DFT results

With r2SCAN, we obtain for YFe₂Co₂ [I4/mmm] a maximum local moment m_max of 2.81 μB, a saturation magnetic polarisation Js of 1.19 T, a Fermi-level spin polarization magnitude of 30 % and an E(lowest non-FM order) − E(FM) of 82 meV per magnetic atom.